1. MoSe6W2 (P-6m2, #187), nickel substitutional on tungsten: r2SCAN+rVV10 with HSE06 band edges transition level above valence band (+2/+1) 0.15 eV, transition level below conduction band (+2/+1) 1.38 eV, transition level above valence band (+1/0) 0.28 eV, transition level below conduction band (+1/0) 1.25 eV, transition level above valence band (0/-1) 0.80 eV, transition level below conduction band (0/-1) 0.74 eV
2. monoclinic ZrO2 (P21/c), C on O's site next to Nb on Zr's site: r2SCAN (remark: the host may rearrange around C_O–Nb_Zr(+5); C_O–Nb_Zr(+5) may not be converged) transition level above valence band (+5/+3) 1.65 eV
3. Ag8GeS6 (Pna21), S vacancy, site 4a at 0.12 0.27 -0.01: DD-RSH-CAM (remark: further charges may be stable) transition level above valence band (+2/0) 0.55 eV, transition level below conduction band (+2/0) 1.21 eV
4. beta-Ca2SiO4 (P21/c), interstitial H: r2SCAN with HSE06 band edges transition level above valence band (+1/-1) 4.05 eV, transition level below conduction band (+1/-1) 2.59 eV
5. Ba2HfO4 (I4/mmm, #139), samarium substitutional on barium: HSE06 (remark: further charges may be stable; 4f levels left out) transition level above valence band (+1/0) 4.85 eV, transition level below conduction band (+1/0) 0.00 eV
6. Hf2N2Se (P6_3/mmc, #194), chromium substitutional on hafnium: r2SCAN with HSE06 band edges transition level above valence band (0/-1) 0.65 eV, transition level below conduction band (0/-1) 0.82 eV, transition level above valence band (-1/-2) 1.27 eV, transition level below conduction band (-1/-2) 0.20 eV
7. beta-yttrium disilicate, chlorine substitutional on oxygen, 2c site (0, 0, 0.5): r2SCAN with HSE06 band edges (remark: further charges may be stable) transition level above valence band (+1/-1) 5.82 eV, transition level below conduction band (+1/-1) 0.78 eV
8. hafnium titanate (P-1, #2), interstitial titanium: HSE06 (remark: further charges may be stable) transition level above valence band (+4/+3) 3.00 eV, transition level below conduction band (+4/+3) 1.96 eV, transition level above valence band (+3/+2) 3.23 eV, transition level below conduction band (+3/+2) 1.72 eV, transition level above valence band (+2/+1) 3.80 eV, transition level below conduction band (+2/+1) 1.16 eV
9. Zn8TeSe7 (F-43m), Se on Zn's site, site 16e at 0.13 0.13 0.13: HSE06 (remark: further charges may be stable) transition level above valence band (+2/+1) 0.22 eV, transition level below conduction band (+2/+1) 1.85 eV, transition level above valence band (+1/0) 0.41 eV, transition level below conduction band (+1/0) 1.67 eV, transition level above valence band (0/-2) 1.75 eV, transition level below conduction band (0/-2) 0.33 eV
10. Sr2CaBN3 (P4/mmm), Be on B's site: r2SCAN with HSE06 band edges transition level above valence band (0/-1) 0.00 eV, transition level below conduction band (0/-1) 1.70 eV
11. tellurium trioxide (R-3c, #167), molybdenum substitutional on tellurium: HSE06 transition level above valence band (+1/0) 0.72 eV, transition level below conduction band (+1/0) 2.21 eV
12. AlCuSeTe (Cc, #9), vacant aluminum site: HSE06 (remark: further charges may be stable) transition level above valence band (-1/-2) 0.64 eV, transition level below conduction band (-1/-2) 1.52 eV, transition level above valence band (-2/-3) 1.34 eV, transition level below conduction band (-2/-3) 0.83 eV
13. V2O5 (C2/m), Si on V's site: r2SCAN+rVV10 with HSE06 band edges transition level above valence band (0/-1) 1.80 eV, transition level below conduction band (0/-1) 1.33 eV
14. Ca4Nb2O9 (P2_1/c, #14), interstitial oxygen: r2SCAN with HSE06 band edges (remark: further charges may be stable) transition level above valence band (0/-2) 2.68 eV, transition level below conduction band (0/-2) 2.27 eV
15. KNaLaNbO5 (P4/nmm), Mg on La's site: r2SCAN with HSE06 band edges (remark: further charges may be stable) transition level above valence band (0/-1) 1.61 eV, transition level below conduction band (0/-1) 3.46 eV
16. Cu6NbSe8Ta (F-43m, #216), vacant niobium site: HSE06 (remark: further charges may be stable) transition level above valence band (0/-1) 0.87 eV, transition level below conduction band (0/-1) 1.43 eV, transition level above valence band (-1/-2) 1.60 eV, transition level below conduction band (-1/-2) 0.70 eV
17. AgCu2TaSe4 (P-42m), Sr on Ag's site: r2SCAN+rVV10 with HSE06 band edges transition level above valence band (+1/0) 1.82 eV, transition level below conduction band (+1/0) 0.49 eV
18. rubidium hexachloroplatinate (Fm-3m, #225), interstitial rubidium: r2SCAN+rVV10 with HSE06 band edges (remark: further charges may be stable) transition level above valence band (+1/0) 2.33 eV, transition level below conduction band (+1/0) 0.82 eV
19. Ge2HfO6 (C2/c, #15), hydrogen interstitial: r2SCAN with HSE06 band edges transition level above valence band (+1/-1) 4.17 eV, transition level below conduction band (+1/-1) 1.79 eV
20. N6ScY5 (C2/m, #12), interstitial scandium: HSE06 (remark: further charges may be stable) transition level above valence band (+3/+2) 1.07 eV, transition level below conduction band (+3/+2) 0.00 eV, transition level above valence band (+2/+1) 1.07 eV, transition level below conduction band (+2/+1) 0.00 eV, transition level above valence band (+1/0) 1.07 eV, transition level below conduction band (+1/0) 0.00 eV
21. Ge2N2O (Cmc2_1, #36), sulfur substitutional on nitrogen: r2SCAN with HSE06 band edges transition level above valence band (+1/-1) 3.63 eV, transition level below conduction band (+1/-1) 0.81 eV
22. alpha-quartz silica (P3_221, #154), phosphorus substitutional on silicon: HSE06 transition level above valence band (+1/-1) 6.03 eV, transition level below conduction band (+1/-1) 1.76 eV
23. CdSe5Zn4 (I-4m2, #119), aluminum substitutional on zinc, 4e Wyckoff site, (x, y, z) = (0, 0, 0.39): HSE06 transition level above valence band (+1/0) 2.09 eV, transition level below conduction band (+1/0) 0.02 eV
24. S2SeZn3 (Cc, #9), sulfur antisite on the zinc site, Wyckoff site 4a, x = 0.02, y = 0.41, z = 0.01: r2SCAN with HSE06 band edges transition level above valence band (+2/+1) 0.09 eV, transition level below conduction band (+2/+1) 2.90 eV, transition level above valence band (+1/0) 0.68 eV, transition level below conduction band (+1/0) 2.30 eV, transition level above valence band (0/-1) 1.75 eV, transition level below conduction band (0/-1) 1.23 eV
25. h-BN (P63/mmc), Al on B's site next to B on N's site: HSE06 transition level above valence band (+2/+1) 0.88 eV, transition level below conduction band (+2/+1) 4.67 eV, transition level above valence band (+1/0) 1.63 eV, transition level below conduction band (+1/0) 3.92 eV, transition level above valence band (0/-1) 3.47 eV, transition level below conduction band (0/-1) 2.09 eV
26. SrAl2O4 (P21), Cl on O's site, site 2a at 0.34 0.5 0.33: HSE06 transition level above valence band (+1/-1) 5.05 eV, transition level below conduction band (+1/-1) 0.90 eV
27. anatase titanium dioxide, aluminum substitutional on titanium paired with a niobium substitutional on titanium: r2SCAN (remark: the host may rearrange around Al_Ti–Nb_Ti(+2)) transition level above valence band (+2/+1) -0.06 eV
28. calcium gallate (Pna2_1, #33), silicon substitutional on gallium, Wyckoff site 4a, x = 0.09, y = 0.69, z = 0.67: HSE06 (remark: further charges may be stable) transition level above valence band (+1/0) 4.83 eV, transition level below conduction band (+1/0) 0.04 eV
29. Sc2In4O9 (P-3c1), Cl on O's site, site 12g at 0.04 0.36 0.92: HSE06 transition level above valence band (+1/0) 3.99 eV, transition level below conduction band (+1/0) 0.02 eV
30. zinc-blende SiGe (F-43m), vacancy of Ge next to interstitial H, an ordered alloy: HSE06 (remark: v_Ge–H_i(+1) can rearrange into a lower defect; v_Ge–H_i(0) can rearrange into a lower defect; at or just beyond a band edge in HSE06) transition level above valence band (+1/0) -0.02 eV, transition level below conduction band (+1/0) 1.11 eV
31. MoS4W (Amm2, #38), rhenium substitutional on tungsten: r2SCAN+rVV10 with HSE06 band edges transition level above valence band (+1/0) 1.15 eV, transition level below conduction band (+1/0) 0.39 eV, transition level above valence band (0/-1) 1.51 eV, transition level below conduction band (0/-1) 0.02 eV
32. Ag4Ge2HgS7 (Cc, #9), hydrogen interstitial: HSE06 (remark: further charges may be stable) transition level above valence band (+1/-1) 1.58 eV, transition level below conduction band (+1/-1) 0.05 eV